Calculated properties

Calculations on the (100) surface of Y2Mo4O15 in P21/c (ending in half a plane of O over O and MoO, from the bulk band edges) with r²SCAN yield an E<sub>vac</sub> − E<sub>VBM</sub> of 8.8 eV.
With r²SCAN, we obtain for the (10-10) surface of niobium manganese germanide (NbMnGe) in No. 189 (NbMnGe-terminated, with Mn beneath and, on the other side, Mn-terminated, with Ge beneath) a γ<sub>avg</sub> of 2.05 J/m² and an azimuthally averaged mean surface stress (tensile > 0) of 2.2 N/m.